DFT results

crystal	space group	system	theory	result
Na₂CeAcTe₄	No. 10	-	r²SCAN+rVV10	electron effective mass m* 24.00 mₑ
TlBiCr2O8	P-3	-	DFT-r2SCAN	B$_{0}$ 15 GPa
C8H10N4O5	P-1	-	r²SCAN with spin–orbit coupling	r2SCAN band gap with spin-orbit coupling 2.90 eV
Sr$_{3}$Mg$_{2}$Au$_{3}$Sn	No. 38	119Sn Mössbauer spectrum	DFT-r2SCAN	Sn isomer shift δ (vs. CaSnO$_{3}$ or SnO$_{2}$) 2.07 mm/s; Mössbauer quadrupole splitting of tin 0.74 mm/s; zz component of the Sn electric-field-gradient tensor in its principal axis system -7.99 ×10²¹ V/m²; η$_{Q}$(Sn) 0.85